Crystal & Symmetry & Functional & DMC atomization energy per atom [eV atom⁻¹] & experiment \\
\hline
CsTe2S4 & P1 & diffusion Monte Carlo on cohesion (with LDA's fixed nodes) & 2.707 & - \\
O-form P2O5 & - & diffusion Monte Carlo on cohesion (with LDA's fixed nodes) & 5.11 & P2O5 (amorphous): cohesive energy 5.0389 eV per atom (atomization enthalpy at 298 K, thermochemical enthalpies) \\
(C4H4N2)(C2I2) & P-1, triclinic & diffusion Monte Carlo on cohesion (with LDA's fixed nodes) & 4.52 & - \\
CaBa2O3 & Fddd, orthorhombic & diffusion Monte Carlo on cohesion (with LDA's fixed nodes) & 5.21 & - \\
Al2MgSiN4 & I-42m, tetragonal & diffusion Monte Carlo on cohesion (with LDA's fixed nodes) & 5.55 & - \\
rhombohedral Ca3SiO5 & - & diffusion Monte Carlo on cohesion (with LDA's fixed nodes) & 5.94 & - \\
1T-ZrS2 & P-3m1 & diffusion Monte Carlo on cohesion (with LDA's fixed nodes) & 5.75 & cohesive energy 5.98 eV per atom (heats of formation) \\
Ba6ZrS8 & Fm-3m & diffusion Monte Carlo on cohesion (with LDA's fixed nodes) & 5.02 & - \\
SrI2 & Pnma, orthorhombic & diffusion Monte Carlo on cohesion (with LDA's fixed nodes) & 3.48 & SrI2 (Pbca): cohesive energy 225.5 kcal/mol, or 3.26 eV per atom (experimental atomization energy per formula unit) \\
tetragonal GeO2 & - & diffusion Monte Carlo on cohesion (with LDA's fixed nodes) & 5.06 & cohesive energy 340.9 kcal/mol (rutile) \\
KAs4O6N3 & P6/mmm, hexagonal & diffusion Monte Carlo on cohesion (with LDA's fixed nodes) & 4.09 & - \\
Na3SbTe3 & P213, cubic & diffusion Monte Carlo on cohesion (with LDA's fixed nodes) & 2.66 & - \\